Computed values

[DFT (r2SCAN)] monoclinic CaCoS2O8 (C2/m, no. 12): lowest optical phonon at the zone centre (negative if imaginary) = -44.08 cm⁻¹
[DFT (r2SCAN)] GaVO4 (Cmcm): lowest optical phonon at the zone centre (negative if imaginary) = 157.7 cm⁻¹, mean lattice thermal conductivity at 300 K = 12.75 W/(m K), mean lattice thermal conductivity at 300 K with a single isotope of each element = 12.82 W/(m K)
[DFT (PBEsol)] orthorhombic Sc3NiCu2 (Cmmm, no. 65), at 8 gigapascals: lowest optical phonon at the zone centre (negative if imaginary) = 45.95 cm⁻¹
[SevenNet-0 (machine-learned potential)] LaIrAl (P-62m): lowest optical phonon at the zone centre (negative if imaginary) = 64.64 cm⁻¹